DFT results

According to HSE06, a nitrogen interstitial defect in quartz (silicon dioxide) (#154) (charge -2, spin 1/2, about C1 symmetry, nucleus: Si with 4 O at 1.58 to 1.63 Å, 4.13 Å from the atom with the most spin) (remark: this charge is never the stable one; the isotropic part lacks core polarization) has a ²⁹Si isotropic hyperfine coupling constant of 1.21 MHz and an A_dip(²⁹Si) (A∥ = A_iso + 2A_dip) of -0.14 MHz. According to r2SCAN, an O atom (bonded to 4 Zn; 2.85 Å from the defect) at an O vacancy holding one H (charge -1; as H on metal; the missing O was bonded to 1 Ga and 2 Zn; nearest metals Zn at 1.9 Å, Ga at 2.0 Å, Zn at 2.1 Å, Ga at 2.6 Å and Zn at 2.9 Å) in amorphous InGaZnO4 (remark: such values missed their lab check; a learned potential made the glass; metals trap two of the electrons, and in HSE06 such forms are almost never as stable as charge +1; includes a lasting rearrangement of the glass) has a ¹⁷O QCC (C_Q) of -1.84 MHz and an asymmetry η_Q of the quadrupole coupling tensor of 0.43.